First-principles data

Compound  Space group  System  Functional  Bulk modulus [GPa]
Co₆NbNi₃Ti₂  R3m, rhombohedral  -  GGA-PBEsol  238
Mn₂NiPdPt₂Ru₂  C2/m, monoclinic  cell parameters taken from Fe₂Pt₂PdMn₂Ni  r²SCAN  200
Ti4InSiN2  P-6m2  -  PET-MAD-S 1.6 (machine-learned potential)  147
Ag₂Sb₄Sr₃Zn₂  P-3m1, trigonal  -  MACE-MPA-0 (machine-learned potential)  39
CsF₆LiZn  P-31c, trigonal  -  PET-MAD-S 1.6 (machine-learned potential)  23
N₂PbZr  R-3m, rhombohedral  cell parameters taken from CaZrN₂  HSE  255
ordered Cd₀.₈Hg₀.₂S₀.₆Te₀.₄  Cm, monoclinic  -  Stillinger-Weber (force field)  52
CoFe₂Pd₃  P2/m, monoclinic  -  PET-OMat-S (machine-learned potential)  145